## NbZrPb2O6 [P4/mmm]
AM05 results
density of states within about 0.2 eV of the Fermi level: 0.408 states/eV per atom